First-principles data

r²SCAN ΔSCF on r²SCAN+rVV10 geometries predicts that a surface Mo atom (bonded to 10 Mo, and to Sn of the adsorbate; level with the adsorbate-free surface's top heavy atom) beside reacted SnCl4 (split into Sn (on Mo) and 4 × Cl (on Mo)) on clean Mo(110) (0.89 nm⁻² coverage) (remark: its lab check passed, but had no case like this; other products may be lower) has an E_B(Mo 3d5/2) (E_F = 0, calibrated to one experimental line) of 227.63 eV, a ΔE_B(Mo 3d5/2) relative to the substrate line of -0.27 eV, a Mo 3d5/2 CLS in the initial-state approximation, relative to the substrate peak of -0.23 eV and a final-state contribution to the Mo 3d5/2 core-level shift relative to the substrate peak of -0.04 eV.
HISS predicts that an O vacancy near the interface of amorphous SiO2 on amorphous InGaZnO4 (model 2) (1.8 Å into the amorphous SiO2 from interface 2) (remark: one site in one model; the same calculation in HSE06 missed its lab check) has a trap energy E_T − E_V for the +2/0 transition, with respect to the a-InGaZnO4 valence band of 3.42 eV.
harmonic transition-state theory on rev-vdW-DF2 predicts that the reaction Rh(CH3CH(CH2)CH3)F* → Rh(CH3CH(CH2)CH3)* + F* on Al/Rh-terminated RhAl(110) (remark: this method missed its lab check on barriers) has a log10 k_fwd (s⁻¹) at 200 °C of 10.4, a log10 k_fwd (s⁻¹) at 300 °C of 10.8, a log10 k_fwd (s⁻¹) at 400 °C of 11.1 and a lg(k_rev/s⁻¹) at 300 °C, site-normalised, unit coverages of 7.0.
r²SCAN+rVV10//rev-vdW-DF2 predicts that the reaction IrO(cod)* → IrO* + cod* on Ir(211) (cod: 1,5-cyclooctadiene) (remark: this method puts whole depositions too far uphill) has an energy change of the surface reaction, each species adsorbed on its own of -0.63 eV.
HSE06 on r²SCAN geometries predicts that an O atom (bonded to 1 In, 1 Ga and 2 Zn at 1.85 to 2.18 Å) in amorphous InGaZnO4 (defect-free, quenched sample 6) (remark: such values missed their lab check; a learned potential made the glass) has an electric quadrupole coupling constant C_Q of the O-17 nucleus of -2.71 MHz.
a collision-limit estimate on ωB97M-V//PBE0-D3(BJ) gives the gas-phase reaction CoCp(chd) → Co(chd) + Cp (chd: 1,3-cyclohexadiene) (remark: not checked against measurements; unsure, as CCSD(T) disagrees; a ground state's spin is unsure) a common logarithm of an upper bound on the high-pressure-limit rate constant in s⁻¹ at 200 °C of -24.3, a common logarithm of an upper bound on the high-pressure-limit rate constant in s⁻¹ at 300 °C of -16.4 and a common logarithm of an upper bound on the high-pressure-limit rate constant in s⁻¹ at 400 °C of -10.9.
r²SCAN gives C on N's site next to Ti on Si's site in β-Si3N4 in P63/m (charge -1, on the N site with 3 Si at 1.73 to 1.74 Å, atom: Ti with 1 C at 1.86 Å and 3 N at 1.91 Å, part of the defect) a net Bader charge on Ti in the ground state of 1.91 e.
ωB97M-V//r²SCAN+rVV10 gives the etch step *ZrF2 + *O + HF(g) → *ZrF2-F + *O-H (HF splitting its H-F bond; once the site has reacted with 2 HF) on clean m-ZrO2(-111) (cell area 1.33 nm²) (remark: not checked against measurements) an adsorption energy before reaction (negative if bound) of -0.95 eV.
ωB97X-D3(BJ) predicts that gaseous Se(SiMe3)F⁺ (doublet, cation of: fluoro(trimethylsilyl)selenium) has a zero-point energy of 3.114 eV.
BEEF-vdW on rev-vdW-DF2 geometries predicts that an ordered monolayer of the amine C8H19N (R-NH2 → RNH2*, R = octyl) on clean monoclinic HfO2(001) (grafting density 3.79 molecules/nm², 1 per simulation cell) (remark: not checked against measurements) has an energy change per molecule on reaction of the gas with the uncoated surface (negative if energy is released) of -1.64 eV.
PBE0-D3(BJ)//ωB97X-D3(BJ) predicts that the gas-phase dissociative electron attachment e⁻ + Ga(allyl)Me2 → GaMe2 + allyl⁻ (remark: not checked against measurements) has a thermochemical onset at 0 K of 2.04 eV.
HSE06-D3(BJ)//r²SCAN+rVV10 with a ωB97M-V cluster correction gives the reaction H* + H* → H2(g) (recombinative desorption) at two neighbouring atoms of a step's edge (Ge-H and Ge-H) on stepped H-covered Si(001)-(2×1) with SB steps of the nonrebonded type (surface supercell of 4.73 nm²) (remark: r2SCAN+rVV10 missed its lab check on barriers; a spin crossing wasn't calculated; a state with two lone dangling bonds may have a lower, spin-polarized form; includes a rearrangement after desorption) an energetic span of the reaction path, desorption included (largest rise from any state to a later one) of 2.25 eV.
LAK + Boltzmann transport with a constant mean free path predicts that Ba2Nb5O9 in P4/mmm (structure optimized with r2SCAN) (remark: the same calculation in r2SCAN missed its lab check; so anisotropic that a polycrystal's value can lie far from the mean) has a low-field ordinary Hall constant at 295 K for a field applied along the a direction (positive if hole-like) of -3.06 ×10⁻¹⁰ m³/C, a low-field ordinary R_H (295 K, H ∥ c) of -4.30 ×10⁻¹⁰ m³/C and an ordinary ⟨R_H⟩ (295 K, B → 0, orientation average) of -3.48 ×10⁻¹⁰ m³/C.
ωB97M-V//ωB97X-D3(BJ) gives the gas-phase dissociation PH(OMe) → PH + OCH3 (remark: not checked against measurements) a dissociation energy at 0 K of 3.37 eV.
transition-state theory on optB88-vdW//r²SCAN+rVV10 predicts that MoO2Cl2 adsorbed on a full inhibitor layer of HCOOH (bound by HCOOH → CHO2* + ½ H2; 5.6 per nm²) on pristine (100) surface of TiN (supercell area 1.78 nm², p_gas = 10 Pa) (remark: not checked against measurements; with estimated vibrations) has a log10 of the fractional coverage of physisorbed or chemisorbed intact molecules in equilibrium with the gas at 400 °C, not counting reactions of -8.7.
r²SCAN gives F_C at the C core of the basal-plane 30° Shockley partial dislocation in silicon carbide in P63mc (4H polytype, Burgers vector 1/3⟨1-100⟩, line along ⟨11-20⟩, glide plane (0001), core structure: glide set, with its core atoms paired along the line, one defect per 12.3 Å of line) (remark: not checked against measurements) a (+2/+1) transition level above the bulk valence band maximum for the defect at the dislocation core of 0.63 eV, a (+1/-1) transition level above the bulk valence band maximum for the defect at the dislocation core of 1.46 eV, a Fermi level above the bulk VBM at which the defect in the bulk changes between charge states +3 and +1 of 0.74 eV, a Fermi level above the bulk VBM at which the defect in the bulk changes between charge states +1 and 0 of 2.42 eV and a Fermi level above the bulk VBM at which the defect in the bulk changes between charge states 0 and -1 of 2.60 eV.